DFT results

Formula, Symmetry, System, Functional, Result
MgZn2S3, R3m, -, DD-PBE0, calculated smallest direct gap 3.820 eV
Cd2InBi, "P4/mmm, No. 123", -, HSE06, density of states within about 0.4 eV of the Fermi level 0.397 states/eV per atom; highest zone-centre vibration of the computed cell 104.3 cm⁻¹
In2Al5As4P3, R3m, +1% biaxial strain in the (0001) plane, r²SCAN, lowest optical phonon at the zone centre (negative if imaginary) 35.85 cm⁻¹; mean electronic relative permittivity 8.564; long-wavelength refractive index (mean over directions) 2.926
AuAl, "P213, No. 198", -, r2SCAN-L, volume 16.8 Å³/atom
Ta2MoGa, P4/mmm, -, optB88-vdW, volume 16.8 Å³/atom
TlInCl3, "R3, No. 146", +0.75% biaxial strain in the (0001) plane, PBEsol, "energy relative to the unstrained cell 0.190 meV/atom; mean in-plane stress, positive in tension 0.133 GPa"
Rb2NbSeBr3Cl2, "Fmm2, No. 42", -, r²SCAN, mean electronic relative permittivity 3.626; long-wavelength refractive index (mean over directions) 1.904
GeSi10C, "P3m1, No. 156", -3% biaxial strain in the (0001) plane, PBEsol, "energy relative to the unstrained cell 22.32 meV/atom; mean in-plane stress, positive in tension -6.441 GPa"